DFT results

With rev-vdW-DF2, we obtain for the band of the O-H stretch of hydrogen-bonded OH bonded to two Hf (the lower in wavenumber of 2 such; one mode per cell) at the reacting site after the step O-H* + MoF6 → O-MoF5* + HF on hydroxylated monoclinic HfO2(-111), with 2.3 terminal OH and 2.3 bridging OH per nm² (1.3 nm² cell) (remark: not checked against measurements; other bonds also changed, which the equation doesn't show; the product may have lower forms) an infrared intensity (per cell, field normal to the surface) of 30 km/mol.
Calculations on an N atom (in C7H12NOZr; bonded to 2 C and Zr) of the adsorbed product of the step O-Zr(C5H5)(NMe2)2* + H2O → O-Zr(C5H5)(NMe2)(OH)* + HNMe2 (earlier: ZrCp(NMe2)3 binds at O-H and loses NMe2 as HNMe2) on α-cristobalite SiO₂ (101) with silanol number αOH = 4.9 nm⁻² (single silanols) (adsorbate coverage of 0.61 per nm²) with HSE06 ΔSCF on r²SCAN+rVV10 geometries (remark: not checked against measurements; the product may have lower forms) yield a core-level N 1s binding-energy shift (relative to N bonded to 2 C and Zr in gaseous ZrCp(NMe2)3, a mean over 3 such atoms) of 0.66 eV.
Calculations on the gas-phase dissociative ionization e⁻ + CuF(hfac) → Cu(hfac) + F⁺ + 2 e⁻ (hfac: hexafluoroacetylacetonato) with ωB97M-V//ωB97X-D3(BJ) (remark: not checked against measurements; the double hybrid and the other functionals disagree) yield a thermochemical threshold energy at 0 K of 21.07 eV.
With r²SCAN with semicore states, we obtain for an O atom (bonded to 4 In at 2.14 to 2.44 Å) in amorphous In-Ga-Zn oxide (In:Ga:Zn = 3:2:1) (defect-free, quenched sample 4) (remark: such values missed their lab check; a learned potential made the glass) a quadrupole coupling C_Q of ¹⁷O of 3.33 MHz.
With r²SCAN on r²SCAN+rVV10 geometries, we obtain for an O atom (in O2Ru; bonded to Ru, and to Si of the surface) of reacted RuO4 (split into ClO2Ru (with Cl from the slab, on Si) and 2 × O (on Si)) on Cl–Si(111) (one Si–Cl bond per top-layer atom) (adsorbate coverage of 0.87 per nm²) (remark: other products may be lower; less sure, as electrons probably drifted into a level that the hole pulls down) a Bader charge of O (with the core hole, counting its charge) of -0.82 e and an adsorbate's gain of Bader electrons with the core hole (which overstates the charge transfer) of 0.38.
Calculations on an O atom (neighbours Ga at 1.97 Å (which has 5 O), Zn at 2.01 Å (4 O), In at 2.19 Å (4 O), In at 2.27 Å (4 O); 2.77 Å from the defect) at an O vacancy with one H 3.5 Å away (charge 0; as H on metal; the missing O was bonded to 3 In; the metals nearest to the vacant site are In at 2.0 Å, In at 2.3 Å, In at 2.5 Å, In at 2.8 Å and Zn at 3.4 Å) in amorphous mixed oxide of indium, gallium and zinc in the atomic proportions 5:1:6 with r2SCAN meta-GGA (remark: not checked against measurements; a learned potential made the glass; it may ionize in a larger cell; this form is never the stable one in HSE06) yield an isotropic ¹⁷O hyperfine coupling of -56.8 MHz, a principal ¹⁷O hyperfine value (smallest in size) of -45.2 MHz, a principal ¹⁷O hyperfine value (middle in size) of -45.7 MHz and a principal ¹⁷O hyperfine value (largest in size) of -79.5 MHz.
Calculations on interstitial H near the interface of SiO2 on Si(111) (3.4 Å into the amorphous SiO2 from interface 1, bonded to 1 O at charge +1, bonded to 1 Si at charge -1) with r2SCAN meta-GGA (remark: one site in one model; a metastable level in HSE06; includes a wider rearrangement of the stack; its rebonding leaves an atom further out short of a bond; the H stays a proton, with its electrons on the stack's own atoms; the same calculation in HSE06 missed its lab check) yield a transition level above valence band of Si (0/-1) of 0.21 eV.
Calculations on (0001)-oriented wurtzite Al₀.₆₇Sc₀.₃₃N between shorted (110)-oriented tungsten electrodes (8 cation planes thick, ordered alloy with zigzag chains of the rarer cation, bcc W strained to fit the film, abrupt single-domain model, with 1/3 N added for each outermost cation at its top interface, polarized toward the top interface, at the interface that the polarization points away from) with r²SCAN+rVV10 (remark: not checked against measurements) yield a distance from the film's outermost cations to the electrode's first plane of 2.57 Å, a buckling of the electrode's first plane of 0.25 Å, a Bader charge of the nearer half of the electrode of 3.35 e/nm², a mean Bader charge of the film's outermost N of -2.01 e and a greatest height of the film's N beyond its outermost cations of 0.91 Å.
Calculations on an ordered monolayer of the amine C4H11N (R-NH2 → RNH2*, R = butyl) on clean Au(111) (molecular coverage 3.92 nm⁻², 2 per periodic cell) with optB88-vdW on rev-vdW-DF2 geometries (remark: not checked against measurements; without the herringbone reconstruction; not every molecule is bonded to the surface) yield a reaction energy per molecule (from the uncoated surface and the gas, negative if favourable) of -1.05 eV.
Calculations on an ordered monolayer of the thiol C11H25NS (R-SH → RS* + ½ H2, R = 11-aminoundecyl) on clean Al(111) (molecular coverage 4.15 nm⁻², 2 per periodic cell) with r²SCAN+rVV10 on rev-vdW-DF2 geometries (remark: this kind of calculation missed its lab check; such changes were mostly too negative; a thicker slab binds a little more weakly) yield a change in work function on coating of -1.56 eV.
Calculations on a Mg-for-Zr substitution next to a Ge-for-Zr substitution (Mg_Zr–Ge_Zr) in monoclinic O₂Zr (lowest-energy configuration for each charge state) with HSE06 hybrid DFT (remark: the pair may not be bound; not checked against measurements) yield a lowest principal value of the elastic dipole (positive if it expands the crystal) (charge -4, Fermi level at the valence band top) of 5.1 eV, a middle principal value of the elastic dipole (positive if it expands the crystal) (charge -4, Fermi level at the valence band top) of 7.9 eV and a highest principal value of the elastic dipole (positive if it expands the crystal) (charge -4, Fermi level at the valence band top) of 27.5 eV.
With HSE06 hybrid DFT, we obtain for interstitial Pd in zinc-blende BP (F-43m) (remark: a lower state may be missing; unreliable, as a larger cell changes the relaxation energy greatly; this method missed its lab check on levels) a relaxation energy (electron capture at charge +1) of 0.46 eV and a mean phonon energy (electron capture at charge +1) of 38 meV.
Calculations on an O atom (bonded to 4 Ga at 1.88 to 2.21 Å) in Ga-Zn-O in the amorphous phase (Ga:Zn at. ratio 5:1) (sample 5, generated by quenching, no defect introduced) with r²SCAN with semicore states (remark: such values missed their lab check; a learned potential made the glass) yield a quadrupole coupling C_Q of ¹⁷O of 2.85 MHz.
Calculations on F hopping between interstitial positions in rhombohedral perovskite AlLaO₃ (path: the lowest for long-range travel within one plane, charge +1) with GGA-PBEsol (remark: rough, as the host's stress is far from linear; depends on the cell's size; a rival form or path lies close; not checked against measurements) yield a migration volume (positive if pressure raises the barrier) of 1.0 Å³, a slope of the migration barrier with tensile biaxial strain in the (001) plane of 46 meV/%, a slope of the migration barrier with tensile strain under uniaxial stress along [100] (minimum over orientations) of -115 meV/% and a slope of the migration barrier with tensile strain under uniaxial stress along [100] (maximum over orientations) of 72 meV/%.
With optB86b-vdW on r²SCAN geometries, we obtain for Ta migration by the interstitial mechanism in HfB2 (P6/mmm) (remark: not checked against measurements; may not be converged with the cell's size; a lower path may be missing) a solution energy at the highest saddle (against bulk Ta) of 15.98 eV.
Calculations on gas-phase ligand exchange between IrH₂F₄ and AlH₃ to form IrH₃F₃ and AlH₂F with ωB97X-D3(BJ) (remark: a species has a lower, rearranged form; a species is a high-lying quartet, not what would really form) yield a reaction entropy at 298 K and 1 bar of 22.4 J/(mol K) and a zero-point contribution to the reaction enthalpy of 5.6 kJ/mol.